Cr1 Mo3 Nb4 (space group P4/mmm, tetragonal), (1 1 0) facet, 9.0 Å thick film by DFT-HSE06 (remark: doubtful: it includes the strain energy of another functional's geometry) -> surface energy γ 2.8 J/m^2
Cd5 S4 Se1 (space group I-4, tetragonal), (1 0 0) facet, 18.6 Å thick film by r²SCAN+rVV10 -> surface energy γ 0.9 J/m^2
Ge6 Ta1 Zr2 (space group C222, orthorhombic), (0 0 1) facet, 6.9 Å thick film by PET-MAD-S 1.6 (machine-learned potential) -> surface energy γ 1.5 J/m^2
Ag1 Pt2 Zn2 (space group P4/mbm, tetragonal), (1 0 0) facet, 11.0 Å thick film by DFT (LDA) (remark: doubtful: it includes the strain energy of another functional's geometry) -> surface energy γ 1.9 J/m^2
NiTi (space group P21/m), (100) surface, 8.4 Å film by DFT-HSE06 (remark: doubtful: it includes the strain energy of another functional's geometry) -> surface energy γ 2.3 J/m^2
WMoAl2 (space group P4mm), (110) surface, 4.6 Å film by mBEEF (remark: doubtful: it includes the strain energy of another functional's geometry) -> surface energy γ 1.8 J/m^2
TiVAs (space group P4/nmm), (100) surface, 7.1 Å film by DFT-r2SCAN -> surface energy γ 2.1 J/m^2
Rh1 Sb1 (space group Pnma, orthorhombic), (0 0 1) facet, 9.5 Å thick film by DFT-PBEsol -> surface energy γ 1.2 J/m^2
Ge1 La2 Ni3 (space group P-6m2, hexagonal), (11-20) facet, 4.1 Å thick film by PET-OMat-S (machine-learned potential) -> surface energy γ 1.2 J/m^2
C1 N1 O2 Sc4 (space group I4/mmm, tetragonal), (1 0 0) facet, 11.2 Å thick film by MS1 (remark: doubtful: it includes the strain energy of another functional's geometry) -> surface energy γ 1.1 J/m^2
P1 Sc1 Se1 Zr1 (space group R3m, rhombohedral), (11-20) facet, 9.2 Å thick film by HISS (remark: doubtful: it includes the strain energy of another functional's geometry) -> surface energy γ 1.4 J/m^2
Hg3 S2 Te1 (space group Cc, monoclinic), (0 1 0) facet, 19.4 Å thick film by Stillinger-Weber (force field) -> surface energy γ 0.5 J/m^2
ScTaO4 (space group Pmn21), (100) surface, 3.9 Å film by r²SCAN+rVV10 (remark: doubtful: it includes the strain energy of another functional's geometry) -> surface energy γ 0.6 J/m^2
Al4 As1 In1 Sb4 (space group R3m, rhombohedral), (11-20) facet, 6.5 Å thick film by DFT (LDA) (remark: doubtful: it includes the strain energy of another functional's geometry) -> surface energy γ 0.7 J/m^2
Sr3RhN3 (space group P63/m), (0001) surface, 13.1 Å film by CHGNet 0.3.0 (machine-learned potential) -> surface energy γ 0.2 J/m^2
Nb5 Ru6 Ta1 (space group Immm, orthorhombic), (0 0 1) facet, 12.6 Å thick film by DFT-r2SCAN -> surface energy γ 2.7 J/m^2